When Ba2Sc2O5 (P21/c, No. 14) is calculated with SevenNet-l3i5 (machine-learned potential), the shear modulus (Hill average) is 14.23 GPa, the Young's modulus (Hill average) is 39.54 GPa, the Poisson's ratio (Hill average) is 0.389, the longitudinal speed of sound in a polycrystal is 4.637 km/s, the transverse speed of sound in a polycrystal is 1.977 km/s and the elastic Debye temperature is 235.6 K.

When BaCaPb (P4/nmm, No. 129) is calculated with PET-OMat-S (machine-learned potential), the shear modulus (Hill average) is 13.79 GPa, the Young's modulus (Hill average) is 34.68 GPa, the elastic constant C11 is 44.98 GPa, the elastic constant C12 is 8.89 GPa, the elastic constant C13 is 16.27 GPa and the elastic constant C33 is 42.16 GPa.

We ran MACE-MPA-0 (machine-learned potential) on Li5RuO4 (C2/m, No. 12) and found that its shear modulus (Hill average) is 37.57 GPa, its Young's modulus (Hill average) is 96.50 GPa, its Poisson's ratio (Hill average) is 0.284, its longitudinal speed of sound in a polycrystal is 6.335 km/s, its transverse speed of sound in a polycrystal is 3.477 km/s and its elastic Debye temperature is 524.1 K.

We ran r²SCAN on NaCrS2 (P-3m1, No. 164) and found that its shear modulus (Hill average) is 42.09 GPa, its Young's modulus (Hill average) is 104.0 GPa, its elastic constant C11 is 141.9 GPa, its elastic constant C12 is 40.93 GPa, its elastic constant C13 is 28.84 GPa and its elastic constant C33 is 114.4 GPa.

When Mg2GeO4 (P-3m1, No. 164) is calculated with SevenNet-l3i5+D3(BJ) (machine-learned potential), the shear modulus (Hill average) is 64.74 GPa, the Young's modulus (Hill average) is 163.7 GPa, the elastic constant C11 is 176.2 GPa, the elastic constant C12 is 70.97 GPa, the elastic constant C13 is 63.26 GPa and the elastic constant C33 is 326.0 GPa. In the lab, Mg2GeO4 (spinel, Fd-3m) shows a shear modulus of 110 GPa (single crystal, 298 K).

We ran CHGNet 0.3.0 (machine-learned potential) on Heusler HfNi2Sn and found that its shear modulus (Hill average) is 9.34 GPa, its Young's modulus (Hill average) is 27.42 GPa, its elastic constant C11 is 147.5 GPa, its elastic constant C12 is 139.1 GPa, its elastic constant C44 is 15.86 GPa and its Poisson's ratio (Hill average) is 0.468.

We ran EAM (force field) on W6PtCu (P4/mmm, No. 123) and found that its shear modulus (Hill average) is 32.60 GPa, its Young's modulus (Hill average) is 91.14 GPa, its elastic constant C11 is 210.8 GPa, its elastic constant C12 is 150.5 GPa, its elastic constant C13 is 155.8 GPa and its elastic constant C33 is 143.7 GPa.

We ran MACE-MPA-0 (machine-learned potential) on MnCu4ZnAlGa (P4/mmm, No. 123) and found that its shear modulus (Hill average) is 29.26 GPa, its Young's modulus (Hill average) is 80.71 GPa, its elastic constant C11 is 171.8 GPa, its elastic constant C12 is 51.94 GPa, its elastic constant C13 is 115.9 GPa and its elastic constant C33 is 124.3 GPa.

We ran MACE-MPA-0 (machine-learned potential) on In4AlN4As (R3m, No. 160) and found that its shear modulus (Hill average) is 26.56 GPa, its Young's modulus (Hill average) is 72.96 GPa, its elastic constant C11 is 126.4 GPa, its elastic constant C12 is 59.06 GPa, its elastic constant C13 is 86.55 GPa and its elastic constant C33 is 179.9 GPa.

When Mn2Au4Zn3 (C2/m, No. 12) is calculated with PET-OMat-S (machine-learned potential), the shear modulus (Hill average) is 23.40 GPa, the Young's modulus (Hill average) is 65.46 GPa, the Poisson's ratio (Hill average) is 0.399, the longitudinal speed of sound in a polycrystal is 3.333 km/s, the transverse speed of sound in a polycrystal is 1.367 km/s and the elastic Debye temperature is 182.4 K.

When AuYO2 (R-3m) is calculated with SevenNet-l3i5 (machine-learned potential), the shear modulus (Hill average) is 23.53 GPa, the Young's modulus (Hill average) is 65.98 GPa, the highest zone-centre vibration of the computed cell is 603.6 cm⁻¹, the Poisson's ratio (Hill average) is 0.402, the longitudinal speed of sound in a polycrystal is 4.311 km/s and the transverse speed of sound in a polycrystal is 1.745 km/s.

We ran PET-OMAD-S (machine-learned potential) on SrAl2 (P6/mmm, No. 191) (remark: doubtful: it relaxed to a cell whose proportions differ from the given one's by over 8%) and found that its shear modulus (Hill average) is 24.45 GPa, its Young's modulus (Hill average) is 58.81 GPa, its elastic constant C11 is 109.0 GPa, its elastic constant C12 is 17.59 GPa, its elastic constant C13 is 28.70 GPa and its elastic constant C33 is 23.41 GPa.